DFT results

With r²SCAN+rVV10 with HSE06 band edges, we obtain for C replacing Se (C_{Se}) in 2H-WSe₂ (at the defect's most favorable μ limit) (remark: further charges may be stable) a formation energy with Fermi level in mid gap of 2.45 eV.
Calculations on the (101) surface of D022 TaPd3 (space group I4/mmm) (ending in half a plane of Pd over Pd and Ta) with r2SCAN yield an outer atoms move out from slab middle (Pd) of -0.11 Å.
With r²SCAN with HSE06 band edges, we obtain for Al replacing Mg (Al_{Mg}) in double perovskite La₂MgGeO₆ (at the defect's most favorable μ limit) (remark: further charges may be stable) a formation energy with Fermi level in mid gap of 0.16 eV.
With r²SCAN with HSE06 band edges, we obtain for a P monovacancy (V_{P}) in monoclinic ordered MgSiAs₁.₅P₀.₅ (space group C2) (at the defect's most favorable μ limit) (remark: further charges may be stable) a formation energy with Fermi level in mid gap of 2.71 eV.
Calculations on a (0001) slab of rhombohedral Ba₃V₂O₈ (space group R3̄m) (terminated by Ba over 3 O, from the bulk band edges) with r2SCAN yield an ionization energy of 4.74 eV.
Calculations on F replacing O (F_{O}) in orthorhombic K₃ErSi₃O₈(OH)₂ (space group Pnma) (4c site (0.3, 0.25, 0.84), most favorable growth conditions for this defect) with r²SCAN with HSE06 band edges yield a formation energy with Fermi level in mid gap of 1.08 eV.
With r2SCAN, we obtain for argyrodite-type Ag₇AsS₆ a nearest neighbours (As–S) of 2.19 Å and a nearest neighbours (Ag–S) of 2.40 Å.
With r2SCAN, we obtain for a (110) slab of cubic MnRu (space group Pm3̄m) (terminated by MnRu over MnRu) a surface energy of 2.46 J/m2.
Calculations on diffusion of interstitial B in diamond-cubic C (charge state +1) with CCSD(T) embedded in RPA+ (remark: In earlier runs, with the minimum in another orientation, r2SCAN's value in the smaller cell differed from the larger cell's by 0.24 eV) yield a migration barrier (in all three dimensions) of 0.58 eV.
Calculations on trigonal Ti₂TaS₆ (space group P3̄1m) with r²SCAN+rVV10 yield a computed layer band gap of 0.00 eV.
With r²SCAN+U, we obtain for a chemically disordered alloy of Sr₂V₀.₇₅Sn₀.₂₅O₄ (space group I4/mmm) a mean nearest neighbour distances (V–O) of 1.94 Å and a mean nearest neighbour distances (Sn–O) of 2.03 Å.
With DD-RSH-CAM, we obtain for a La monovacancy (V_{La}) in orthorhombic La₂NBr₂F (space group Ibam) a transition level above valence band (+3/+2) of 1.70 eV, a transition level below conduction band (+3/+2) of 2.86 eV, a transition level above valence band (+2/+1) of 2.51 eV, a transition level below conduction band (+2/+1) of 2.04 eV, a transition level above valence band (+1/-3) of 2.63 eV and a transition level below conduction band (+1/-3) of 1.93 eV.
Calculations on a (100) slab of orthorhombic LaMg₅Ir₂ (space group Immm) (terminated by LaMg₅Ir₂ over LaMg₅Ir₂) with r2SCAN yield a tensile surface stress averaged over directions of 0.8 N/m.
With r2SCAN, we obtain for trigonal RhSn₄ (space group P3₁21) a nearest neighbours (Rh–Sn) of 2.73 Å.
Calculations on a (001) slab of MoSi2-type Hf₂Cu (terminated by a half-occupied layer of Cu over Hf) with r2SCAN yield a work function of 4.37 eV.
With r²SCAN+rVV10, we obtain for a (001) slab of monoclinic ZrSe₂S (space group P2₁/m) (terminated by 2 Se over Zr) a computed gap at face of 0.79 eV.